formula	case	functional	remark	result
α-cristobalite SiO2(101) surface with 4.9 single silanol groups/nm²	reaction O-H* + AsCl3 → O-AsCl2* + HCl (first ligand exchange), 1.63 nm² cell	HSE06-D3(BJ)//r2SCAN+rVV10 with a CCSD(T) cluster correction	r2SCAN+rVV10 missed its lab check on barriers	activation barrier (from the adsorbed state) 1.09 eV; transition-state energy (relative to the separated reactants) 0.47 eV; reverse barrier (from the adsorbed products) 0.79 eV; overall barrier (largest rise from any state to a later one, desorption included) 1.09 eV
hydroxylated anatase TiO2(001), OH_t density = 4.7 nm⁻² (t = terminal)	reaction O-H* + Ti(OMe)4 → O-Ti(OMe)3* + MeOH (first ligand exchange), 1.28 nm² cell	rev-vdW-DF2//r2SCAN+rVV10	r2SCAN+rVV10 missed its lab check on barriers; a higher saddle may lie on the way	activation barrier (from the adsorbed state) 0.67 eV; transition-state energy (relative to the separated reactants) -1.08 eV; reverse barrier (from the adsorbed products) 0.08 eV; overall barrier (largest rise from any state to a later one, desorption included) 0.88 eV
otherwise clean Si(001)-2×1 with rebonded SB steps	reaction SiH2CH3* → SiH2* + CH3* (decomposition of an adsorbed fragment; the group's CH3 moves to a surface Si atom that is two bonds from its site, and its Si atom bonds to a surface Si atom that is bonded to its site) at two neighbouring rebonded atoms at a step's foot (Si-SiH2CH3 and Si-H), 4.73 nm² cell	HSE06-D3(BJ)//r2SCAN+rVV10	r2SCAN+rVV10 missed its lab check on barriers; a bare dimer is flat rather than buckled in some state; its electronic state is in doubt; the steps were kept buckled, though a level form with spins is lower in some methods	activation barrier 1.30 eV; reverse barrier 2.09 eV
(10-14)-oriented MgCl2 surface	ligand transfer Cl* + BBr3 → Br* + BClBr2, which hands Br to a top Mg atom (originally bonded to 5 Cl), 1.56 nm² cell	r2SCAN+rVV10	this method missed its lab check on barriers; a lower path may exist; the saddle may be that of another motion	activation barrier (from the adsorbed state) 1.34 eV; transition-state energy (relative to the separated reactants) 0.67 eV; reverse barrier (from an intermediate) 1.26 eV; overall barrier (largest rise from any state to a later one, desorption included) 1.34 eV
germanium (100)-(2×1) surface whose dimers each carry one OH and one H, with OH always on the same side of the row	etch step (*Ge)2(*GeH)Ge(OH) + HF(g) + HF(g) → (*Ge)2GeF(OH) + *GeH2 + HF(g) (HF breaking the Ge-Ge dimer bond, with a second HF as the proton's relay), at the Ge that starts bonded to O at 1.80, Ge at 2.44, Ge at 2.45 and Ge at 2.51 Å, whose 2.51 Å bond breaks, 1.28 nm² cell	HSE06-D3(BJ)//r2SCAN+rVV10 with a ωB97M-V cluster correction	r2SCAN+rVV10 missed its lab check on barriers; the relay never takes the proton	activation barrier (from the adsorbed state) 1.84 eV; transition-state energy (relative to the separated reactants) 0.32 eV; reverse barrier (from an intermediate) 1.72 eV
Pt(111) surface, no adsorbates or surface termination groups	reaction OMe* → H2C=O* + H* (ligand's decomposition on a metal; following MeOH → OMe* + H), 1.07 nm² cell	r2SCAN+rVV10	its electronic state is in doubt	activation barrier 0.26 eV; reverse barrier 0.34 eV
clean (0001)-oriented β-Si3N4 surface	etch step PF3(g) → F (on 1 Si) + PF2 (on 1 N and 1 Si) (PF3 breaking its P-F bond), 1.50 nm² cell	RPBE//r2SCAN+rVV10	not checked against measurements; a barrierless path may exist; the path starts from an adduct; the saddle covers only a later part of the step; the surface is metastable, as it has a lower form	activation barrier (from the adsorbed state) 0.10 eV; transition-state energy (relative to the separated reactants) -0.64 eV
Si0.5Ge0.5(100)-2×1 with one Cl saturating the dangling bond of each dimer atom	etch step (*Ge)(*Si)GeCl2 + H(g) → (*Si)GeHCl2 + *Ge• (H• breaking the Ge-Ge back bond; once the site has reacted with 1 Cl2), at a site with one Ge that starts bonded to Cl at 2.18, Cl at 2.27, Si at 2.44 and Ge at 2.52 Å, whose 2.52 Å bond breaks, 1.22 nm² cell	rev-vdW-DF2//r2SCAN+rVV10	r2SCAN+rVV10 missed its lab check on barriers; includes the strain of a crowded layer; one random arrangement of the alloy; other bonds change too; semilocal DFT tends to lower or remove radicals' barriers; the saddle may be that of another motion	activation barrier (from the adsorbed state) 0.06 eV; transition-state energy (relative to the separated reactants) -0.01 eV; reverse barrier 1.76 eV; overall barrier (largest rise from any state to a later one) 0.06 eV
fluorinated (-111) surface of monoclinic HfO2 with 18.3 F atoms per nm²	ligand transfer F* + SiHCl(CH3)2 → H* + SiFCl(CH3)2, which hands H to a top Hf atom (originally bonded to 5 F and 3 O), 1.31 nm² cell	RPBE//r2SCAN+rVV10	r2SCAN+rVV10 missed its lab check on barriers; the starting site has a lower form; the surface is metastable, as it has a lower form	activation barrier (from the adsorbed state) 1.01 eV; transition-state energy (relative to the separated reactants) 1.46 eV; reverse barrier (from the adsorbed products) 0.28 eV
(110)-oriented ZnF2 surface	ligand transfer F* + Hacac → acac* + HF, which hands acac to a top Zn atom (originally bonded to 5 F), 1.65 nm² cell	ωB97M-V//r2SCAN+rVV10	r2SCAN+rVV10 missed its lab check on barriers; a lower path may exist	activation barrier (from the adsorbed state) 0.95 eV; transition-state energy (relative to the separated reactants) -0.79 eV; reverse barrier (from the adsorbed products) 0.03 eV
amorphous phase of ZrSiO4	reaction Si-O + H2 → Si-H + H-O of one molecule with one Si-O bond, at the bond with the lowest transition state found	r2SCAN+rVV10	barely checked against measurements; a learned potential made the glass; probably about 0.2 eV too low, to judge by coupled cluster on molecules; the search is unsure in glasses with a metal; the attacked bond doesn't fully break	activation barrier (from the molecule's lowest state beside the bond) 1.36 eV
AlN(10-10), with one NH2 on each top Al and one H on each top N	reaction N-H* + AlBr3 → N-AlBr2* + HBr (first ligand exchange), 0.93 nm² cell	rev-vdW-DF2//r2SCAN+rVV10	r2SCAN+rVV10 missed its lab check on barriers	activation barrier (largest rise from a minimum to a saddle) 0.52 eV; reverse barrier (largest rise from a minimum to a saddle) 0.59 eV
a-Si:H with 10 at.% H (H12Si108 model)	reaction Si-H + CH3OH → Si-OCH3 + H2 of one molecule with one Si-H bond, at the bond with the lowest transition state found	r2SCAN+rVV10	barely checked against measurements; a learned potential made the glass; probably about 0.2 eV too low, to judge by coupled cluster on molecules	activation barrier (from the molecule's lowest state beside the bond) 1.36 eV
clean GaP(001)-2×4 with mixed dimers	reaction H2O(g) → OH* + H* (dissociative adsorption; OH goes to the Ga atom and H to the P atom) at the two atoms of one dimer (bare Ga and bare P), 2.36 nm² cell	RPBE//r2SCAN+rVV10	r2SCAN+rVV10 missed its lab check on barriers	activation barrier (from the adsorbed state) 0.75 eV; transition-state energy (relative to the separated reactants) 0.55 eV; reverse barrier 0.95 eV
H/In0.5Ga0.5P(001)-(2×2)	reaction Zn(C2H5)2(g) + H* → ZnC2H5* + C2H6(g) (exchange with a surface group; the molecule's C atom bonds to the surface group's H atom, and the rest of the molecule stays on the surface) at a surface P atom, one H on each dimer, 1.28 nm² cell	rev-vdW-DF2//r2SCAN+rVV10	not checked against measurements; one random arrangement of the alloy	activation barrier (from the adsorbed state) 0.75 eV; transition-state energy (relative to the separated reactants) 0.12 eV; reverse barrier (from the adsorbed products) 1.43 eV; overall barrier (largest rise from any state to a later one, desorption included) 0.75 eV
amorphous Al2O3 slab carrying 7.2 F atoms per nm² of surface	etch step HCl(g) → Cl (on 1 Al) + H (on 1 O), with the surface's O-Al and O-Al parted (HCl splitting its H-Cl bond, starting over Al and O), 1.11 nm² cell	RPBE//r2SCAN+rVV10	not checked against measurements; a lower path may exist; a surface atom is also pulled from its site; one patch of a glass that a learned potential made; the surface is metastable, as it has a lower form	activation barrier (from the adsorbed state) 0.48 eV; transition-state energy (relative to the separated reactants) 0.21 eV; reverse barrier 1.17 eV
(111)-oriented BaF2 surface	ligand transfer F* + AlCl(CH3)2 → CH3* + AlFCl(CH3), which hands CH3 to a top Ba atom (originally bonded to 7 F), 1.48 nm² cell	r2SCAN+rVV10	this method missed its lab check on barriers; a higher saddle may lie on the way; a lower path may exist	activation barrier (from the adsorbed state) 2.75 eV; transition-state energy (relative to the separated reactants) 0.58 eV; reverse barrier (from the adsorbed products) 1.84 eV; overall barrier (largest rise from any state to a later one, desorption included) 3.34 eV
amorphous Si2N2O	reaction Si-O + H2S → Si-SH + H-O of one molecule with one Si-O bond, at one 1.61 Å bond picked as typical, with the attacked Si bonded to 1 O and 3 N, and the leaving O to 2 Si at an angle of 163° to the bond	r2SCAN+rVV10	barely checked against measurements; a learned potential made the glass; other bonds change too; probably about 0.2 eV too low, to judge by coupled cluster on molecules; the highest of 2 saddles; includes the molecule's move from another atom, where it may react more easily; a higher saddle may lie on the way	activation barrier (from the molecule's lowest state beside the bond) 2.63 eV
amorphous InGaZnO4 with 6.9×10¹⁴ OH/cm²	reaction O-SiCl3* + H2O → O-SiCl2(OH)* + HCl (co-reactant's ligand exchange; following O-H* + SiCl4 → O-SiCl3* + HCl; the grafted Si is bonded to one O of the surface), 1.16 nm² cell	ωB97M-V//r2SCAN+rVV10	r2SCAN+rVV10 missed its lab check on barriers; a lower path may exist; one patch of a glass that a learned potential made	activation barrier (from the adsorbed state) 1.28 eV; transition-state energy (relative to the separated reactants) 0.55 eV; reverse barrier (from the adsorbed products) 1.05 eV
fluorinated β-Ga2O3(010) with 11.6 F/nm²	ligand transfer F* + SiBr(CH3)3 → Br* + SiF(CH3)3, which hands Br to a top Ga atom (originally bonded to 3 F and 2 O), 1.37 nm² cell	rev-vdW-DF2//r2SCAN+rVV10	r2SCAN+rVV10 missed its lab check on barriers; the surface is metastable, as it has a lower form	activation barrier (from the adsorbed state) 0.47 eV; transition-state energy (relative to the separated reactants) -0.40 eV; reverse barrier (from the adsorbed products) 0.82 eV
InP (110) surface, otherwise clean	reaction Cl* + H* → HCl(g) (recombinative desorption) at two top atoms that face each other across a trough (In-Cl and P-H), 1.47 nm² cell	HSE06-D3(BJ)//r2SCAN+rVV10	r2SCAN+rVV10 missed its lab check on barriers; the saddle may be that of another motion	activation barrier 1.02 eV; reverse barrier (from the adsorbed products) 0.01 eV; overall barrier (largest rise from any state to a later one, desorption included) 1.40 eV
GaSb (110) surface, otherwise clean	reaction SH* → S* + H* (decomposition of an adsorbed fragment; the group's H moves to a surface Sb atom that is three or more bonds from its site, and its S atom bonds to a surface Sb atom that is bonded to its site) at two bonded surface atoms (Ga-SH and Sb-H), 1.58 nm² cell	RPBE//r2SCAN+rVV10	r2SCAN+rVV10 missed its lab check on barriers	activation barrier 1.66 eV; reverse barrier 0.15 eV
otherwise clean GaN(10-10), strained by +1.5% in its plane	reaction CH3* + H* → CH4(g) (recombinative desorption) at two bonded surface atoms (Ga-CH3 and N-H), 1.35 nm² cell	RPBE//r2SCAN+rVV10	r2SCAN+rVV10 missed its lab check on barriers	activation barrier 2.33 eV; reverse barrier (from the adsorbed products) 1.14 eV
beta-ZrF4 (-111)	ligand transfer F* + CCl4 → Cl* + CFCl3, which hands Cl to a top Zr atom (originally bonded to 6 F), 1.80 nm² cell	RPBE//r2SCAN+rVV10	r2SCAN+rVV10 missed its lab check on barriers; a lower path may exist; the saddle may be that of another motion	activation barrier (from the adsorbed state) 1.16 eV; transition-state energy (relative to the separated reactants) 1.61 eV; reverse barrier (from the adsorbed products) 1.17 eV; overall barrier (largest rise from any state to a later one, desorption included) 1.61 eV
amorphous Zr2Al2O7	reaction Zr-O + NH3 → Zr-NH2 + H-O of one molecule with one Zr-O bond, at one 2.17 Å bond picked as typical, with the attacked Zr bonded to 8 O, and the leaving O to 1 Al and 2 Zr at angles of 97° and 112° to the bond	r2SCAN on r2SCAN+rVV10 geometries	barely checked against measurements; a learned potential made the glass; other bonds change too; probably about 0.2 eV too low, to judge by coupled cluster on molecules; the search is unsure in glasses with a metal; includes the molecule's move from another atom, where it may react more easily; the attacked bond doesn't fully break	activation barrier (from the molecule's lowest state beside the bond) 2.51 eV
amorphous phase of Al3O3N	reaction Al-O + NH3 → Al-NH2 + H-O of one molecule with one Al-O bond, at one 1.78 Å bond picked for a low transition state and for a low product, with the attacked Al bonded to 4 O and 1 N, and the leaving O to 3 Al at angles of 131° and 134° to the bond	r2SCAN+rVV10	barely checked against measurements; a learned potential made the glass; other bonds change too; probably about 0.2 eV too low, to judge by coupled cluster on molecules; the search is unsure in glasses with a metal; includes the molecule's move from another atom, where it may react more easily; the attacked bond doesn't fully break	activation barrier (from the molecule's lowest state beside the bond) 0.72 eV
(0001) surface of InN, hydrogen-terminated away from the reaction site	reaction GeH4(g) + NH2* → NH(GeH3)* + H2(g) (exchange with a surface group; the two bonds swap partners) at a surface In atom, H on three top atoms in four, a neighbouring In bears H, 1.30 nm² cell	ωB97M-V//r2SCAN+rVV10	not checked against measurements; a lower path may exist; the saddle may be that of another motion; the surface rearranged as it relaxed	activation barrier (from an intermediate) 1.51 eV; transition-state energy (relative to the separated reactants) 0.51 eV; reverse barrier (from an intermediate) 1.29 eV
amorphous phase of Al2SiO5	reaction Al-O + NH3 → Al-NH2 + H-O of one molecule with one Al-O bond, at one 1.72 Å bond picked for a low transition state and for a low product, with the attacked Al bonded to 4 O, and the leaving O to 2 Al at an angle of 169° to the bond	r2SCAN on r2SCAN+rVV10 geometries	barely checked against measurements; a learned potential made the glass; other bonds change too; probably about 0.2 eV too low, to judge by coupled cluster on molecules; the search is unsure in glasses with a metal; includes the molecule's move from another atom, where it may react more easily; the attacked bond doesn't fully break	activation barrier (from the molecule's lowest state beside the bond) 1.41 eV
fivefold site of ScF3(100)	ligand transfer F* + SiCl3(CH3) → Cl* + SiFCl2(CH3), which hands Cl to a top Sc atom (originally bonded to 5 F), 1.62 nm² cell	RPBE//r2SCAN+rVV10	r2SCAN+rVV10 missed its lab check on barriers; the barrier may be largely the molecule's release from another site	activation barrier (from the adsorbed state) 0.69 eV; transition-state energy (relative to the separated reactants) 0.85 eV; reverse barrier (from the adsorbed products) 0.52 eV
fluorinated wurtzite ZnO(0001) at a bridging F density of 5.6 per square nanometre	etch step *ZnF + *O + HF(g) + H2O(g) → *ZnF-F + *O-H + H2O(g), where F is shared with Zn and Zn (HF splitting its H-F bond over ZnF and O, with H2O as the proton's relay), at a site with one O that starts bonded to Zn at 1.94, Zn at 2.01, Zn at 2.04 and Zn at 2.05 Å, 1.08 nm² cell	rev-vdW-DF2//r2SCAN+rVV10	not checked against measurements; a barrierless path may exist; a higher saddle may lie on the way; the barrier may be largely the molecule's release from another site; the polar slab has an unscreened field; the saddle covers only a later part of the step	activation barrier (from the adsorbed state) 1.09 eV; transition-state energy (relative to the separated reactants) -0.85 eV; overall barrier (largest rise from any state to a later one, desorption included) 1.26 eV
(0001)-oriented LaF3 surface	ligand transfer F* + NbCl5 → Cl* + NbFCl4, which hands Cl to a top La atom (originally bonded to 9 F), 1.33 nm² cell	rev-vdW-DF2//r2SCAN+rVV10	r2SCAN+rVV10 missed its lab check on barriers; a higher saddle may lie on the way; a lower path may exist	activation barrier (from the adsorbed state) 0.93 eV; transition-state energy (relative to the separated reactants) -0.49 eV; reverse barrier (from the adsorbed products) 0.13 eV
otherwise clean GaN(10-10), with one Sc atom in the nearest like top site that isn't bonded to the site	reaction NH3(g) + CH3* → NH2* + CH4(g) (exchange with a surface group; the molecule's H atom bonds to the surface group's C atom, and the rest of the molecule stays on the surface) at a surface Ga atom, a neighbouring N bears H, 1.32 nm² cell	RPBE//r2SCAN+rVV10	not checked against measurements; the barrier may be largely the molecule's release from another site	activation barrier (from the adsorbed state) 1.55 eV; transition-state energy (relative to the separated reactants) 0.61 eV; reverse barrier (from the adsorbed products) 1.60 eV